DFT results

Within DFT-LDA, a TiPd3(100) slab (space group #139) (d_slab = 9.7 Å) is found to have a density of states within about 0.2 eV of the Fermi level of 0.640 states/eV per atom.